Crystal	Symmetry	Case	Method	Remark	Result
zircon-type HfSiO4	-	Y-N pair (Y_{Hf}–N_{O}), in its lowest form at each charge	HSE06 hybrid DFT	the pair may not be bound; the supercell may bias an open shell's anisotropy; not checked against measurements	thermodynamic transition level ε(0/-1) relative to the valence band maximum at a hydrostatic volumetric strain of -1.5% 2.012 eV; thermodynamic transition level ε(0/-1) relative to the valence band maximum at a hydrostatic volumetric strain of +1.5% 2.000 eV; (0/-1) charge transition level above the VBM at -2% biaxial strain in the (001) plane 2.016 eV; (0/-1) charge transition level above the VBM at +2% biaxial strain in the (001) plane 1.992 eV; ε(0/-1) − E_VBM for the lowest-energy orientation under [100] uniaxial stress at -1% strain 2.021 eV; ε(0/-1) − E_VBM for the lowest-energy orientation under [100] uniaxial stress at +1% strain 2.018 eV
ZB GaAs	-	H-Se pair (H_{i}–Se_{As}), in its lowest form at each charge	HSE06 hybrid DFT	-	P_min (q = 0), lowest principal value of the elastic dipole tensor Pij (P > 0 for expansion) 2.6 eV; intermediate eigenvalue of the elastic dipole tensor in charge state 0 (positive for lattice expansion) 2.6 eV; largest principal value of the elastic dipole tensor in charge state 0 (positive for lattice expansion) 4.7 eV
rhombohedral GaInZnO4	R3m, rhombohedral	Rh substituting for In (Rh_{In}), ordered model, neutral, 1e20 defects/cm³, 300 K, relaxation-time approximation	r²SCAN + T-matrix and Boltzmann transport	this method missed its lab check; the real, disordered material conducts heat much less well	phonon frequency at 50% thermal conductivity accumulation 1.7 THz; phonon MFP at 50% thermal conductivity accumulation 170 nm
trigonal Ta2C	P-3m1, trigonal	migration of the Cl interstitial, at rest Cl takes a site of C and pushes that atom out, at the highest saddle for diffusion in three dimensions, Cl next to 6 Ta and 1 C, host C displaced off the lattice sites	r2SCAN meta-GGA	-	net Bader charge of chlorine -1.31 e; chlorine atomic volume V from Bader partitioning 14.2 Å³